Task: estimate the scalar-relativistic r2SCAN result for an isolated pair of neutral Hf and Re atoms (lowest electronic state found, the interaction energy over the bare nuclei's repulsion) (remark: not checked against measurements).
Answer: interatomic screening function at 0.45 Å separation 0.0414, interatomic screening function at 0.5 Å separation 0.0323, interatomic screening function at 0.6 Å separation 0.0196, interatomic screening function at 0.7 Å separation 0.0123, interatomic screening function at 0.8 Å separation 0.00788 and interatomic screening function at 0.9 Å separation 0.00510

Q: What does r2SCAN give for an O atom (bonded to 1 In, 1 Ga and 1 Zn; to 1 In, 1 Ga and 2 Zn without the defect; 3.53 Å from the defect) at interstitial H (charge +1; as a hydroxyl; nearest metals Ga at 2.5 Å, Zn at 2.5 Å, Zn at 2.5 Å, Zn at 2.6 Å and Zn at 2.9 Å) in In-Ga-Zn oxide (amorphous, 1:1:4 metal atomic ratio) (remark: such values missed their lab check; a learned potential made the glass; the sign means little, as η is near 1)?
A: The C_Q(¹⁷O) is 2.96 MHz and the EFG asymmetry parameter η is 0.91.

Q: What does r2SCAN give for an O atom (bonded to 2 Ga and 1 Zn; 3.29 Å from the defect) at an O vacancy (charge 0; the missing O was bonded to 1 In and 2 Ga; nearest metals Ga at 1.4 Å, Ga at 1.7 Å, In at 2.3 Å, Ga at 3.5 Å and Zn at 3.6 Å) in In-Ga-Zn oxide (amorphous, 2:3:1 metal atomic ratio) (remark: such values missed their lab check; a learned potential made the glass; the sign means little, as η is near 1)?
A: The C_Q(¹⁷O) is -4.89 MHz and the EFG asymmetry parameter η is 0.98.

Task: estimate the r2SCAN result for molecular O$_{2}$ at an interstitial site in a-InGaZnO$_{4}$ (void-edge site that at charge 0 holds triplet O$_{2}$ bound end-on to In, O–In = 2.62 Å, distal O not bonded to a metal) (remark: a learned potential made the glass; not checked against measurements, and a related check on crystals missed; one site in one model).
Answer: (-1/0) thermodynamic transition level below the conduction band edge 0.46 eV

Q: What does r2SCAN+rVV10//rev-vdW-DF2 give for cyclo[CCH2CH(O)CHCHCH] adsorbed on Mo(110) (remark: the same calculation in rev-vdW-DF2 missed its lab check)?
A: The formation energy (gas-phase references: H$_{2}$O, CH$_{4}$, H$_{2}$) is 4.38 eV.

Task: estimate the RPBE//rev-vdW-DF2 result for adsorbed CO$_{2}$ on Al-terminated θ-CuAl$_{2}$(001) (remark: the same calculation in rev-vdW-DF2 missed its lab check on binding energies).
Answer: harmonic Gibbs free energy of adsorption at 10 Pa and 200 °C 0.51 eV, harmonic Gibbs free energy of adsorption at 10 Pa and 300 °C 0.76 eV and harmonic Gibbs free energy of adsorption at 10 Pa and 400 °C 1.00 eV

Task: estimate the r2SCAN+rVV10 result for Ti5 cluster adsorbed on monolayer MoS$_{2}$ (lowest-energy flat-lying configuration).
Answer: smallest Ti-Ti separation within the cluster 2.76 Å, minimum distance to surface S atoms 2.25 Å, sum of the Bader charges of the cluster atoms 4.58 e, μ$_{spin}$(cluster), Hirshfeld 0.0 μB and cluster–support adhesion energy, E$_{adh}$ (gas-phase cluster fixed in the adsorbed geometry as reference, positive for binding) 10.60 eV

Q: What does optB88-vdW//r2SCAN+rVV10 give for the reaction O-H* + HfCl4 → O-HfCl3* + HCl at a full inhibitor layer of butanethiol (bound by BuSH + OH* → C4H9S* + H2O; 2.7 per nm²) on amorphous TiO$_{2}$ surface with an OH density of 4.1 nm⁻² (slab cell with a surface area of 1.46 nm²) (remark: not checked against measurements; one patch of a glass that a learned potential made)?
A: The reaction energy with the products still adsorbed, referenced to the separated reactants is -1.08 eV and the ΔE, separated reactants → separated products is -0.50 eV.

Q: What does r2SCAN+rVV10 give for wurtzite Al$_{0.67}$Sc$_{0.33}$N:Ge with 18.8% cation-site substitution and 6.25% of cation sites vacant for charge compensation (σ = 0, single SQS configuration, Al$_{20}$Sc$_{16}$Ge$_{9}$N$_{48}$) (remark: this method missed its lab check)?
A: The high-frequency dielectric constant perpendicular to the c axis is 5.27 and the ε$_{∞}$ parallel to c is 5.44.

Q: What does r2SCAN+rVV10 give for antipolar orthorhombic (Pbca) ZrO2 with In on 3.12% of the cation sites and Nb on 3.12% of the cation sites (stress-free, one quasi-random Zr30InNbO64 cell) (remark: not checked against measurements)?
A: The total energy difference with respect to the polar Pca2_1 polymorph is -14.0 meV per formula unit.

Q: What does HSE06-D3(BJ)//r2SCAN+rVV10 with a ωB97M-V cluster correction give for the etch step (*O)2SiF2 + H2S(g) → (*O)SiF2(SH) + *OH (H2S breaking the Si-O back bond; once the site has reacted with 1 HF) on SiO$_{2}$(101) surface in the α-cristobalite phase with a silanol number of 4.9 OH/nm² (single silanols) (1.63 nm² slab model) (remark: not checked against measurements)?
A: The E$_{ads}$ = E(surface + reactant) − E(surface) − E(reactant) is -0.50 eV and the energy of reaction (infinitely separated reactants to product) is 0.46 eV.

Q: What does harmonic transition-state theory on RPBE//rev-vdW-DF2 give for the reaction MoH2Cp2* → MoH2(Cp)* + (Cp)* on Si-terminated tetragonal MoSi2(112) (remark: DFT didn't follow the whole path)?
A: The log10(k$_{f}$/s⁻¹) at 200 °C is 0.9, the log10(k$_{f}$/s⁻¹) at 300 °C is 3.0, the log10(k$_{f}$/s⁻¹) at 400 °C is 4.5 and the log10 of the reaction probability per gas-surface collision at 300 °C is -14.1.